Computed values

Ca5Ni15B4 [P63/mmc]
functional: r2SCAN
DOS(E_F): 0.38 per eV per atom

monoclinic Sb1 Se6 Zr2 [No. 12]
functional: r2SCAN+rVV10
DOS(E_F): 0.25 per eV per atom

orthorhombic platinum gold oxide Pt3AuO6 [No. 65]
functional: r2SCAN
DOS(E_F): 0.15 per eV per atom

triclinic potassium copper plutonium chloride KCuPuCl6 [No. 2]
functional: r2SCAN+U+rVV10
DOS(E_F): 0.55 per eV per atom

orthorhombic Na-Cd-In compound NaCdIn2 [No. 63]
functional: r2SCAN
DOS(E_F): 0.23 per eV per atom

cubic cobalt vanadium germanide Co2VGe [No. 225]
functional: r2SCAN
DOS(E_F): 0.73 per eV per atom

YMn4Al8 [I4/mmm]
functional: r2SCAN
DOS(E_F): 0.30 per eV per atom

orthorhombic Sc-Hf-Co compound Sc2HfCo2 [No. 65]
functional: r2SCAN
DOS(E_F): 0.50 per eV per atom

monoclinic As3 C3 Mo2 V4 [No. 15]
functional: r2SCAN
DOS(E_F): 0.54 per eV per atom

orthorhombic Y-Pt-Zn compound YPt2Zn5 [No. 71]
functional: r2SCAN
DOS(E_F): 0.35 per eV per atom

Nb6VCr [I4/mmm]
functional: r2SCAN
DOS(E_F): 1.12 per eV per atom

La3Se4 [I-43d]
functional: r2SCAN+rVV10
DOS(E_F): 0.94 per eV per atom

orthorhombic silver zinc silicide Ag14ZnSi [No. 38]
functional: r2SCAN
DOS(E_F): 0.30 per eV per atom

ZrTa3C4 [I4/mmm]
functional: r2SCAN
DOS(E_F): 0.29 per eV per atom

tetragonal Sr-Zn-Ga-Al compound SrZnGa2Al [No. 119]
functional: r2SCAN
DOS(E_F): 0.23 per eV per atom

orthorhombic vanadium phosphide V2P [No. 62]
functional: r2SCAN
DOS(E_F): 0.64 per eV per atom

orthorhombic Pd-Au-Ga compound Pd5AuGa6 [No. 65]
functional: r2SCAN
DOS(E_F): 0.29 per eV per atom

orthorhombic yttrium cobalt rhodium silicide YCo2RhSi2 [No. 74]
functional: r2SCAN
DOS(E_F): 0.20 per eV per atom

tetragonal copper gallium sulfide Cu3GaS4 [No. 121]
functional: r2SCAN
DOS(E_F): 0.73 per eV per atom

monoclinic Ag-Zn-In compound Ag3ZnIn2 [No. 15]
functional: r2SCAN
DOS(E_F): 0.27 per eV per atom

monoclinic Bi1 S2 Se1 Y4 [No. 10]
functional: r2SCAN
DOS(E_F): 0.35 per eV per atom

monoclinic Sc-Cu-Zn compound Sc2Cu2Zn3 [No. 12]
functional: r2SCAN
DOS(E_F): 0.54 per eV per atom

BaLaZn2 [P4/mmm]
functional: r2SCAN
DOS(E_F): 0.61 per eV per atom

orthorhombic sodium calcium lanthanum fluoride Na2CaLaF8 [No. 47]
functional: r2SCAN
DOS(E_F): 0.33 per eV per atom